Calculations on SrPt2B2C (I4/mmm) with r2SCAN meta-GGA yield a plasma frequency of 3.67 eV, a rms Fermi velocity of 7.28 ×10⁵ m/s, a resistivity times mean free path of 27.2 ×10⁻¹⁶ Ω m², a lowest plasma frequency of 3.51 eV, a highest plasma frequency of 3.98 eV and a resistivity times mean free path along best axis of 23.3 ×10⁻¹⁶ Ω m².

Calculations on Ti4CuAuN2 (P-6m2) with r2SCAN meta-GGA yield a bulk modulus of 178 GPa.

Calculations on SrPd3Te (I4mm) with r2SCAN meta-GGA yield a volume of 22 Å³/atom.

Calculations on NbVMo (Imma) with r2SCAN meta-GGA yield a states at the Fermi level of 0.46 per eV per atom.

Calculations on FeTl₂SbO₆ (P1) with r²SCAN+U yield a sizes of spin moments (with spin-orbit coupling, Fe) of 3.44 μB.

Calculations on m-lithium zirconate with r2SCAN meta-GGA yield an elastic constant (C11) of 149 GPa, an elastic constant (C12) of 61.5 GPa, an elastic constant (C13) of 51.1 GPa, an elastic constant (C22) of 261 GPa, an elastic constant (C23) of 87.5 GPa and an elastic constant (C33) of 318 GPa.

Calculations on C₁₆H₁₁NOS₂ (P1̄) with r²SCAN+rVV10 yield a mean Bader charge (C) of 0.05 e, a mean Bader charge (H) of 0.07 e, a mean Bader charge (O) of -1.18 e, a mean Bader charge (N) of -1.33 e and a mean Bader charge (S) of 0.48 e.

With r²SCAN+rVV10, we obtain for niobium diselenide (R3̄m) a reflectance (450 nm) of 21 %, a reflectance (550 nm) of 26 %, a reflectance (633 nm) of 41 % and a reflectance (650 nm) of 44 %.

With r2SCAN meta-GGA, we obtain for La3Cu3Au2 (Cmcm) a states at the Fermi level per eV per atom of its element (La 5d) of 1.18, a states at the Fermi level per eV per atom of its element (La 4f) of 0.12, a states at the Fermi level per eV per atom of its element (Cu 3d) of 0.073 and a states at the Fermi level per eV per atom of its element (Au 5d) of 0.062.

With r2SCAN meta-GGA, we obtain for Zr₃LaN₄ (P6₃/mmc) a states at the Fermi level per eV per atom of its element (La 5d) of 0.44, a states at the Fermi level per eV per atom of its element (La 4f) of 0.13, a states at the Fermi level per eV per atom of its element (Zr 4d) of 0.46 and a states at the Fermi level per eV per atom of its element (N 2p) of 0.089.

With r2SCAN meta-GGA, we obtain for InNi₂Zr₂ (P4₂/mnm) a nearest neighbours (Ni–Ni) of 2.54 Å, a nearest neighbours (Zr–Ni) of 2.66 Å and a nearest neighbours (Ni–In) of 2.84 Å.

Calculations on Al₂Au₃Sc (P6₃/mmc) with r2SCAN meta-GGA yield a reflectance (450 nm) of 55 %, a reflectance (550 nm) of 58 %, a reflectance (633 nm) of 59 % and a reflectance (650 nm) of 59 %.